Simulation summary

TiNb10Cu (P4mm) / r2SCAN / mean atomic volume 17.4 A^3/atom